Simulation summary

- monoclinic hafnium(IV) oxide, barium-tantalum pair (Ba_Hf–Ta_Hf), ground-state structure at each charge state q: HSE06 (remark: the supercell may bias an open shell's anisotropy; not checked against measurements) change in formation energy at a hydrostatic volume change of -1.5% (charge -2, Fermi level at the valence band top) 340 meV, change in formation energy at a hydrostatic volume change of +1.5% (charge -2, Fermi level at the valence band top) -339 meV, change in formation energy at -2% biaxial strain in the (001) plane (charge -2, Fermi level at the valence band top) 861 meV, change in formation energy at +2% biaxial strain in the (001) plane (charge -2, Fermi level at the valence band top) -780 meV, change in formation energy at -1% strain under uniaxial stress along [100] (charge -2, Fermi level at the valence band top) 183 meV, change in formation energy at +1% strain under uniaxial stress along [100] (charge -2, Fermi level at the valence band top) -194 meV
- HfSiO4 [I41/amd], Y on Hf's site next to a vacancy of O, in its lowest form at each charge: HSE06 (remark: the pair may not be bound; the supercell may bias an open shell's anisotropy; not checked against measurements) change in formation energy at a hydrostatic volume change of -1.5% (charge -2, Fermi level at the valence band top) 142 meV, change in formation energy at a hydrostatic volume change of +1.5% (charge -2, Fermi level at the valence band top) -161 meV, change in formation energy at -2% biaxial strain in the (001) plane (charge -2, Fermi level at the valence band top) 116 meV, change in formation energy at +2% biaxial strain in the (001) plane (charge -2, Fermi level at the valence band top) -206 meV, change in formation energy at -1% strain under uniaxial stress along [100] in the most favourable orientation (charge -2, Fermi level at the valence band top) -10 meV, change in formation energy at +1% strain under uniaxial stress along [100] in the most favourable orientation (charge -2, Fermi level at the valence band top) -80 meV